DFT results

Task: estimate the r2SCAN meta-GGA result for ScCoTiSi2 [No. 12].
Answer: lattice parameter a 9.526 angstrom, b 3.889 angstrom, c-axis lattice parameter 9.189 angstrom, D_calc 4.662 g/cc, average distance from each atom to its closest neighbor 2.411 angstrom and β (conventional cell) 119.5 °

Q: What does r2SCAN meta-GGA give for Ir5Pt [No. 123]?
A: The lattice parameter a is 2.730 angstrom, the c-axis lattice parameter is 11.65 angstrom, the D_calc is 22.11 g/cc and the average distance from each atom to its closest neighbor is 2.703 angstrom.